Simulation summary

Within PBE+D3(BJ), bismuth incorporated on the tin sublattice (Bi_Sn) in zeta′-Au5Sn (1 in 4) (remark: doubtful: it includes the strain energy of another functional's geometry) is found to have a substitutional energy of 0.5 eV.

Within DFT-LDA, the (10-10) facet of 2H-AlN (5.4 Å film) is found to have a ⟨dNN⟩ of 1.785 Å, a slab thickness d between the centres of the outermost atoms of 3.470 Å and a shortest interatomic distance of 1.763 Å.

Within DFT-LDA, a (100)-oriented film of MgF2 (about 9 Å thick) is found to have a calculated smallest direct gap of 6.270 eV.

Within TPSS, tin incorporated on the aluminum sublattice (Sn_Al) (next to 8 Al and 4 Nb) in TiNbAl6 (No. 123) (1 in 24) (remark: doubtful: it includes the strain energy of another functional's geometry) is found to have a substitutional energy of 1.0 eV.

Within vdW-DF2, zirconium incorporated on the hafnium sublattice (Zr_Hf) (site 1 of 2) in Hf2TiIrSi4 (No. 6) (12.5% Zr) is found to have a density of states within about 0.4 eV of the Fermi energy of 0.479 states/eV per atom.

A nanosheet of HfPtS2Se2 (No. 6) (1 layer) was studied in LDA+SOC (remark: doubtful), where its ionization potential equals 5.5 eV.

A neutral Si interstitial in BaSc4Si3 (P4/mmm) (32-atom cell) was studied in DFT (PBE), where its density of states within about 0.4 eV of the Fermi energy equals 0.640 states/eV per atom.

Within DFT (PBEsol), CuPt-ordered InAs0.5Sb0.5 (No. 160) is found to have a formation energy from the elements of -0.1 eV atom⁻¹.

Germanium incorporated on the nitrogen sublattice (Ge_N) in NaNO3 (No. 15) (1 in 6) was studied in DFT (PBEsol), where its lattice parameter a equals 9.021 Å, its lattice parameter b equals 5.194 Å, its unit cell dimension c equals 6.282 Å, its average of the 3 shortest interatomic distances from the doping site equals 1.697 Å and its relative change in mean atomic volume equals 4.436 %.

Within DFT (PBEsol), ordered Si0.5Ge0.25Sn0.25 (No. 156) is found to have a lattice parameter a of 4.044 Å, a unit cell dimension c of 6.745 Å, a theoretical density of 4.302 g/cm3, a ⟨dNN⟩ of 2.450 Å and a smallest separation between two non-hydrogen atoms of 2.401 Å.

Lead incorporated on the zirconium sublattice (Pb_Zr) (next to 2 C and 4 N) in Zr4CN3 (No. 221) (12.5% Pb) was studied in DFT (PBEsol), where its lattice parameter a equals 4.655 Å, its average of the 6 shortest interatomic distances from the doping site equals 2.447 Å and its relative change in mean atomic volume equals 4.982 %.

Within DFT (PBE), ordered AlSb0.25P0.25As0.5 (No. 6) is found to have a reciprocal of the direction-averaged inverse hole effective mass of 0.262 m0, an isotropic shear modulus μ (Hill approximation) of 36.50 GPa, an isotropic Young's modulus in the Voigt–Reuss–Hill (VRH) scheme of 92.08 GPa, a maximum zone-centre phonon frequency ω_max of the modelled cell of 387.1 cm⁻¹, a mixing energy relative to Al2PAs and Al2SbAs in the Pmc21 structure of 29.12 meV atom⁻¹ and a ν_VRH of 0.261.